{"formula": "the product complex of the gas-phase silylation In(CH3)3 + Si2Cl6 → In(SiCl3)(CH3)2 + SiCl3CH3", "case": "singlet", "xc": "ωB97X-D3(BJ)", "In-C bond length (bond that breaks during the reaction) [Å]": 4.08, "indium-carbon bond order from Mayer analysis for the bond that the reaction breaks": 0.00, "scissile Si–Si bond distance [Å]": 4.48, "Mayer bond index of the scissile Si–Si bond": 0.00, "In-Si internuclear distance for the bond formed in going from reactants to products [Å]": 2.55, "In-Si Mayer bond order (bond formed by the reaction)": 0.87}